{"compound": "Ta impurity in a Σ3 [11̄0](112) symmetric tilt boundary of FCC Rh", "system": "sitting substitutionally on Rh positions, solute excess counted as 1.41 solute atoms per nm²", "method": "DFT (r2SCAN)", "remark": "the solute's site lies off the boundary plane", "shortest Ta-Rh distance [Å]": 2.66, "Bader charge of the Ta solute [e]": 1.62, "expansion normal to the boundary, relative to the clean one [Å]": 0.02}
{"compound": "Nb_Si defect 4.2 Å beneath the Si-terminated MnP-type RhSi(011) surface", "system": "indexed with b < a < c", "method": "BEEF-vdW on rescaled rev-vdW-DF2 geometries", "remark": "the same calculation in rev-vdW-DF2 missed its lab check on pure metals; a whole plane shifted sideways, so it may depend on the slab's size", "substitution energy (Nb taken from solid Nb, Si returned to solid Si) [eV]": 2.28}
{"compound": "HfN (hafnium mononitride)", "space_group": "Fm3̄m", "system": "Sb_Hf, chemical-potential range limited by precipitation of the pure elements or by vacancies forming spontaneously, without other compounds as competing phases", "method": "RPBE on r2SCAN geometries", "remark": "not checked against measurements", "solution energy (Hf-rich, Sb from bulk Sb) [eV]": 6.47, "solution energy (N-rich, Sb from bulk Sb) [eV]": 5.70}
{"compound": "interstitial hydrogen in amorphous indium yttrium oxide (In:Y = 5:1)", "method": "HSE06 (relaxed in HSE06)", "remark": "a learned potential made the glass; not checked against measurements; only 4 of 12 sites gave a value; a larger cell would probably lower r2SCAN's barrier at some sites", "standard deviation over sites of the lowest single-hop barrier (charge -1, from H on metal to a hydroxyl) [eV]": 0.45}
{"compound": "amorphous InZnO_x (In/Zn = 5/1)", "system": "O atom (bonded to 5 In; to 4 In without the defect; 3.98 Å from the defect) at an O vacancy (charge 0; the missing O was bonded to 2 In and 1 Zn; nearest metals Zn at 1.7 Å, In at 2.1 Å, In at 2.5 Å, Zn at 2.7 Å and In at 3.0 Å)", "method": "HSE06 on r2SCAN geometries", "remark": "such values missed their lab check; a learned potential made the glass; it may ionize in a larger cell", "quadrupole coupling C_Q of ¹⁷O [MHz]": -3.13}
{"compound": "Pd diffusion in bulk fcc Cu", "method": "DFT (PBEsol)", "remark": "the same calculation in r2SCAN missed its lab check", "activation energy including any defect formation [eV]": 2.20}
{"compound": "hydroxylated α-cristobalite SiO₂(101) (single silanols, 4.9 OH/nm²)", "system": "reaction O-SiH3* + MeNH2 → O-SiH2(NHMe)* + H2 (co-reactant's ligand exchange; following O-H* + SiH3(NiPr2) → O-SiH3* + HNiPr2; the grafted Si is bonded to one O of the surface), A_cell = 1.63 nm²", "method": "HSE06-D3(BJ)//r2SCAN+rVV10", "lowest unoccupied level of the slab (after the step, with any gaseous product gone, relative to vacuum) [eV]": -1.12}
{"compound": "the aqueous conversion of [Ti(C3H2O4)2(OH)(H2O)]⁻ (octahedral, singlet, ligand bound by 4 carboxyl O) to [Ti(C3H2O4)2(OH)]⁻ (square pyramidal, singlet, ligand bound by 4 carboxyl O)", "system": "balanced by liquid water; ligand, in any protonation state: malonate", "method": "ωB97M-V/SMD//B3LYP-D4 with no outer waters", "remark": "not checked against measurements", "standard Gibbs energy change at 25 °C [kJ/mol]": 14.1}
{"compound": "the aqueous cleavage of the Al-N bond of Al(OH)2(H2O)-NH2 (a cluster model of AlN) by HCl", "system": "3 further explicit waters, etchant at 1 mol/L, its parts already together, a path on which the metal first binds the new group", "method": "r2SCAN-D4/SMD//B3LYP-D4", "remark": "this method missed its lab check; includes the metal's uptake of water; the metal may hold too few waters", "Gibbs energy of the reactant complex relative to the separated reactants (25 °C) [kJ/mol]": -23.5, "Gibbs energy of the first transition state relative to the separated reactants (Al-Cl forms and H transfer, 25 °C) [kJ/mol]": -2.0, "Gibbs energy of the intermediate relative to the separated reactants (with the bond whole and a new group other than water on the metal, 25 °C) [kJ/mol]": -12.0, "Gibbs energy of the second transition state relative to the separated reactants (Al-N breaks, 25 °C) [kJ/mol]": 21.3, "Gibbs energy of the product complex relative to the separated reactants (25 °C) [kJ/mol]": -30.6}
{"compound": "amorphous indium gallium zinc oxide with an atomic ratio of In:Ga:Zn = 1:1:2", "system": "In atom (bonded to 6 O at 2.13 to 2.42 Å), quenched sample no. 7, free of defects", "method": "DFT (r2SCAN)", "remark": "such values missed their lab check, which had only other elements; a learned potential made the glass", "quadrupole coupling C_Q of ¹¹⁵In [MHz]": 147, "field-gradient asymmetry η": 0.52}
{"compound": "La₂Si₂O₇ in non-crystalline form", "system": "reaction Si-O + HF → Si-F + H-O of one molecule with one Si-O bond, at a single typical bond 1.61 Å long, where the attacked silicon has 4 Si–O bonds and the leaving oxygen has 1 O–Si and 3 O–La bonds, the reacting one at 94°, 96° and 145° to the others", "method": "PBE0-D3(BJ) on r2SCAN+rVV10 geometries", "remark": "a learned potential made the glass; the attacked bond doesn't fully break", "calculated gap of the cell at Γ (at the transition state) [eV]": 7.04, "calculated gap of the cell at Γ (in the product) [eV]": 7.04}
{"compound": "2×1-reconstructed clean Si(001)", "system": "reaction SnH4(g) → SnH3* + H* (dissociative adsorption) at neighbouring atoms of two dimers in one row (bare Ge and bare Ge), in-plane supercell area 2.36 nm²", "method": "RPBE//r2SCAN+rVV10", "remark": "r2SCAN+rVV10 missed its lab check on barriers; a barrierless path may exist; a state with two lone dangling bonds may have a lower, spin-polarized form", "activation barrier (from the adsorbed state) [eV]": 0.23}
{"compound": "cubic indium sesquioxide", "system": "Zn_In, site In (C2), neutral defect, 1 unpaired electron, N_def = 1×10²⁰/cm³", "method": "HSE06 (partly with r2SCAN force constants) + T-matrix and Boltzmann transport", "remark": "the same calculation in r2SCAN missed its lab check; leaves out scattering by the defect's spin or reorientation; the change in the bonds probably reaches beyond the atoms calculated", "lattice thermal conductivity at 200 K [W/(m K)]": 15.8, "lattice thermal conductivity at 400 K [W/(m K)]": 7.96, "lattice thermal conductivity at 600 K [W/(m K)]": 5.61}
{"compound": "gaseous Si(OMe)3(acac)", "system": "name: (acetylacetonato)trimethoxysilane", "method": "G0W0@ωB97X-D3(BJ)//ωB97X-D3(BJ)", "remark": "not checked against measurements", "binding energy of occupied level 22 (counted from the highest, with levels of like energy grouped) [eV]": 21.6, "binding energy of occupied level 23 (counted from the highest, with levels of like energy grouped) [eV]": 22.3, "binding energy of occupied level 24 (counted from the highest, with levels of like energy grouped) [eV]": 23.2, "binding energy of occupied level 25 (counted from the highest, with levels of like energy grouped) [eV]": 24.5, "binding energy of occupied level 26 (counted from the highest, with levels of like energy grouped) [eV]": 25.4, "binding energy of occupied level 27 (counted from the highest, with levels of like energy grouped) [eV]": 29.7}
{"compound": "anatase TiO₂/SnO₂ (100) superlattice", "system": "2 and 1 cation planes in turn, stress-free, space group Imma", "method": "DFT (PBEsol)", "remark": "not checked against measurements", "lowest zone-center optical phonon (36-atom cell, no LO-TO splitting) [cm-1]": 79, "highest zone-center optical phonon (36-atom cell, no LO-TO splitting) [cm-1]": 827}
{"compound": "bare (001) surface of C54-TiSi₂", "system": "C atom (bonded to O and Mo, and to 2 Si and Ti of the surface; one of 2 alike) of intact adsorbed Mo(CO)6, adsorbed at an areal density of 0.64/nm²", "method": "r2SCAN+rVV10", "remark": "the thin slab distorts; the surface is metastable, as it has a lower form; at best metastable, as a reacted form is lower", "bond length C-O [Å]": 1.48, "bond length C-Mo [Å]": 2.24, "shortest bond length C-Si (to the surface) [Å]": 1.90, "longest bond length C-Si (to the surface) [Å]": 2.10, "bond length C-Ti (to the surface) [Å]": 2.13, "height above the adsorbate-free surface's top heavy atom [Å]": 1.0}